rSCAN run on Rb2NaInF6 [Fm-3m] finished: volume = 16.0 Å³/atom
DFT-LDA run on CuAl2O4 (copper aluminate) [Fd-3m, No. 227] finished: magnetic moment = 0.14 μB/atom
DFT (PBEsol) run on fluorite-type cobalt disilicide [Fm-3m, No. 225], under biaxial strain of -2.25% in the (110) plane finished: density = 5.239 g/cm³, mean distance to the nearest neighbour = 2.265 Å, shortest distance from Co to its first shell of neighbours = 2.265 Å, longest distance from Co to its first shell of neighbours = 2.297 Å, strain normal to the (110) plane = 1.834 % [measured: unstrained CoSi2 (cubic, Fm-3m): density = 4.95 g/cm³]
revPBE+D3 run on antifluorite sodium oxide finished: formation energy = -1.35 eV/atom [measured: formation enthalpy = -1.44 eV/atom (anti-fluorite, 298 K)]
DFT (PBE) run on Gd1 O2 Y1 [R3m, No. 160] (remark: doubtful) finished: density of states within about 0.2 eV of the Fermi level = 0.779 states/eV per atom, spin polarisation near the Fermi level = 6.14 %
GFN1-xTB (tight binding) run on As1 B6 P5 [Cm, No. 8] finished: lowest optical phonon at the zone centre (negative if imaginary) = 162.1 cm⁻¹
HSEsol run on ordered MgSn0.5Si0.5O3 [R3, No. 146] finished: theoretical smallest direct gap = 5.060 eV
HSE06@PBE run on P1 Pb1 Se3, free-standing 2D crystal, lattice fixed to that of PbPTe3 finished: theoretical smallest direct gap = 1.702 eV